When a sheet of CoTiO2Br2 (+2% uniaxial strain in its plane, at right angles to a shortest lattice vector, other dimensions held) is calculated with DFT (PBEsol), the mean distance to the nearest neighbour is 2.143 Å, the height between the outermost atoms is 5.341 Å, the shortest distance from Br to its first shell of neighbours is 2.383 Å and the longest distance from Br to its first shell of neighbours is 2.599 Å.

We ran DFT (PBE) on 4H-carborundum in P6$_3$mc (-1.6% (11-20) biaxial strain) (remark: doubtful: the result may have an error that comes from the set-up or the analysis) and found that its mean electron effective mass is 0.35 electron masses. In experiments on unstrained SiC (4H, P63mc), the electron mass is 0.4 m_e (per valley with 3 valleys, used for Richardson constant on (0001)).

We ran AM05 on TaSi5C6 in P3m1 (+3% biaxial strain in the (0001) plane) and found that its density of states within about 0.4 eV of the Fermi level is 0.169 states/eV per atom.

We ran DFT (PBE) on CuAu-ordered Ga$_2$AsP (+3% (001) biaxial strain) and found that its strain normal to the (001) plane is -2.554 %.

We ran HSE06@PBE on CaPbF4 in R-3m (-1% biaxial strain in the (0001) plane) and found that its computed band gap is 5.80 eV.

When NaScZr$_2$O$_6$ in I-42m is calculated with SevenNet-l3i5 (machine-learned potential), the lowest optical phonon at the zone centre (negative if imaginary) is -225.5 cm⁻¹.

We ran PBE0@PBE on tetragonal bismuth(III) oxybromide and found that its computed smallest direct gap is 3.987 eV. Measurements on it find a smallest direct gap of 3.0 eV (293 K, optical absorption).

We ran DFT (PBE) on RbCuMnS$_2$ in I-4m2 (-4.5% biaxial (001) strain at constant perpendicular cell length) and found that its net magnetic moment is 1.00 μB per atom.

When alpha-lithium aluminium oxide in R-3m (pressurized to 3 GPa) is calculated with GW (G0W0 from PBE), the computed smallest direct gap is 9.273 eV.

We ran r2SCAN meta-GGA on ZnHg$_5$Te$_6$ in P31m and found that its volume is 34.3 Å³ per atom.

When CsKMgSe$_2$ in P-4m2 is calculated with PET-OMAD-S (machine-learned potential), the volume is 33.4 Å³ per atom.

We ran DFT (PBE) on zinc tin trioxide in P2/c (-3% biaxial (001) strain at constant perpendicular cell length) and found that its energy relative to the unstrained cell is 20.93 meV/atom and its mean in-plane stress, positive in tension is -10.14 GPa.